DFT results

- Cu4ZrS4 in No. 215: HSE calculated VBM–CBM gap 2.73 eV
- CaB2C2 in I4/mcm: r2SCAN+rVV10 formation energy ΔEcp relative to the most competing phases -80 meV/atom
- H in Rh with 10 ppm Pt at 150 °C and +0.8 GPa: PBE with harmonic transition-state theory and trapping (remark: positive pressure is hydrostatic tension) log₁₀ of the apparent diffusion constant in m²·s⁻¹ -12.01, base-10 logarithm of the permeability coefficient in mol/(m s Pa^½) -14.83
- Pd/Pt(111) at +0.5% strain, 240 °C: RPBE harmonic vibrations ν(M–CO) of atop CO 445 cm-1, C–O stretch frequency of on-top CO 2056 cm-1